## Cs2Rb3TlF6 (C2/m)
r²SCAN results
density of states effective mass for electrons: 4.2 m₀
N_C (300 K): 2.2e+20 cm^-3
energy difference between the first and second conduction bands: 0.57 eV
hole effective mass m_p*: 6.3 m₀
m_dh*: 7.3 m₀
300 K effective density of valence-band states N_V: 4.9e+20 cm^-3

## HfMnGa2 (P4/mmm)
r²SCAN results
electric field gradient (EFG) V_zz at hafnium nuclei: 7.55 ×10²¹ V/m²
hafnium electric field gradient (EFG) asymmetry parameter: 0.31
unsigned quadrupole coupling constant (QCC) of Hf: 615 MHz
highest Hf NQR frequency: 131 MHz
electric field gradient (EFG) V_zz at manganese nuclei: 6.84 ×10²¹ V/m²
manganese electric field gradient (EFG) asymmetry parameter: 0.08